DFT results

When orthorhombic AlInB2As4 [Pmm2] is calculated with HLE17 (remark: doubtful), the hole mass (harmonic mean over directions) is 0.169 m_e.